DFT results

Within PET-MAD-S 1.6 (machine-learned potential), a Mg1 Pb4 S4 Se1(100) slab (Imm2) (8.1 Å thin film) is found to have a specific surface energy of 0.41 J/m2.
A neutral interstitial lithium atom in Hf2 In1 Pt2 Sb1 (Fdd2) (pure-element reservoirs, 24-atom supercell) was studied in DFT-LDA (remark: doubtful: it includes the strain energy of another functional's geometry), where its energy of formation equals 0.22 eV.
Within vdW-DF3-opt1, a Rh5 Ti1(100) slab (Cmmm) (7.6 Å thin film) is found to have a density of states within about 0.2 eV of the Fermi energy of 1.355 states/eV per atom.
Within GGA-PBEsol, an Ir1 Nb5 Rh4(101) slab (P4/mmm) (11.2 Å thin film) is found to have a density of states within about 0.2 eV of the Fermi energy of 0.873 states/eV per atom.
Boron substituting for silicon in high-pressure clinoenstatite (MgSiO3) (substitution level 1/8) was studied in DFT-LDA, where its computed width of the largest electronic gap close to EF equals 4.566 eV and its computed HOMO-LUMO gap equals 0.258 eV. Measurements on undoped MgSiO3 (enstatite, Pbca) find a band gap of 8.8 eV (300 K, normal-incidence specular reflectance).
Within PET-MAD-S 1.6 (machine-learned potential), an Au1 In1 Zr1(110) slab (F-43m) (20.4 Å thin film) is found to have a specific surface energy of 1.60 J/m2.
Within GGA-PBEsol, a Co1 Fe1 Ni2 Pt4(100) slab (I4/mmm) (5.7 Å thin film) is found to have an average nearest-neighbor distance of 2.579 Å, a slab thickness between the outermost nuclei of 3.719 Å and a shortest interatomic contact of 2.559 Å.
Within PBEsol+DMFT, an Al1 Au1 Ti1(110) slab (I4mm) (4.1 Å thin film) is found to have a computed energy band gap of 0.00 eV.
Within revTPSS, Re substituting for Si (site 2 of 2) in Pd2Si (P31m) (1 in 9) is found to have a density of states within about 0.4 eV of the Fermi energy of 0.333 states/eV per atom.
Within DFT-LDA, a neutral Se vacancy (next to 2 Cr and 1 Nb) in a sheet of NbCr2Se6 (27-atom cell) (remark: doubtful) is found to have a net μ_spin per cell of 14.46 Bohr magnetons.
Silver substituting for magnesium in spinel Mg2GeO4 (substitution level 1/16) was studied in DFT-LDA (remark: doubtful: it includes the strain energy of another functional's geometry), where its ΔE_sub equals 7.06 eV.
a Co3 Cu2 Ni1(11-20) slab (P-6m2) (6.2 Å thin film) was studied in HISS (remark: doubtful: the cells may be in different spin or electronic states, so their differences needn't come from the stated change), where its density of states within about 0.2 eV of the Fermi energy equals 0.210 states/eV per atom and its spin polarisation of the electronic states near the Fermi level equals -8.92 %.